* rubidium tetraiodozincate (P21/m, monoclinic), (001)-oriented surface, outermost layer Rb, subsurface I: r2SCAN+rVV10 filled surface states above valence top 0.12 eV, tensile surface stress averaged over directions 0.1 N/m
* Na3YC3O9 (Ama2, orthorhombic), (010)-oriented surface, outermost layer O, subsurface O and NaCO, from the bulk band edges: DFT-HSE06 electron affinity 0.40 eV
* α-quartz silica (P3221, trigonal), C(Si)–Hf(Si) center: DFT-HSE06 (remark: C_Si–Hf_Si(-2) can rearrange into a lower defect; C_Si–Hf_Si(-2) has rearranged away from the named sites; the host may rearrange around C_Si–Hf_Si(-2); C_Si–Hf_Si can rearrange into a lower defect; shallow levels aren't counted) lowest stable charge -2 e
* Ag2NpI6 (R3): r2SCAN+rVV10 net magnetic moment 0.00 μB/atom
* ferroelectric orthorhombic hafnium oxide, Ta(Hf)–Y(Hf) center: DFT-HSE06 (remark: some electrons of Ta_Hf–Y_Hf(-3) may be the host's own) transition level above valence band (-1/-3) 5.36 eV, transition level below conduction band (-1/-3) 0.73 eV
* skutterudite cobalt triarsenide, Te(As) defect, growth conditions giving the lowest defect formation energy: r2SCAN with HSE06 band edges (remark: further charges may be stable) formation energy with Fermi level at valence band top (charge +1) 0.74 eV, formation energy with Fermi level at valence band top (charge 0) 1.32 eV
* Ag3Cu3P2S8 (P1), Ag on Cu's site, site 1a at 0.49 0.84 0.25, in the growth that favours it most: r2SCAN with HSE06 band edges formation energy with Fermi level in mid gap 0.03 eV
* gallium phosphide, O(P)–H(i) center: DFT-r2SCAN (remark: at or just beyond a band edge in HSE06) transition level above valence band (0/-2) 1.92 eV
* beta-zinc diphosphide, Si(P) defect, crystallographic site 4e at (0.08, 0.74, 0.89), synthesis conditions most favoring the defect: r2SCAN with HSE06 band edges formation energy with Fermi level at valence band top (charge 0) 1.28 eV, formation energy with Fermi level at valence band top (charge -1) 2.21 eV
* ZrSiO4 (I41/amd), Al on Si's site next to a vacancy of O: DFT-r2SCAN transition level above valence band (+2/+1) -0.26 eV, transition level above valence band (+1/0) 2.99 eV, transition level above valence band (0/-1) 3.24 eV, transition level above valence band (-1/-2) 5.41 eV
* Ba2ZnS3 (Pnma), (100) surface, ending in Ba over S (out of ZnS), half a plane of Ba, S, Zn (out of ZnS) and S: r2SCAN+rVV10 surface energy 0.82 J/m2
* RbAg3Te2 (C2/m), (111) surface, ending in Ag over Te: r2SCAN+rVV10 tensile surface stress averaged over directions 0.2 N/m